Calculations on Na3 Sc2 Te6 Y1 [No. 12] with r²SCAN+rVV10 yield a nearest neighbours (Sc–Te) of 2.95 Å, a nearest neighbours (Y–Te) of 3.06 Å and a nearest neighbours (Na–Te) of 3.13 Å.